First-principles data

HSE06@PBE predicts that ZrSiO4 in F-43m has a calculated smallest direct gap of 6.480 eV.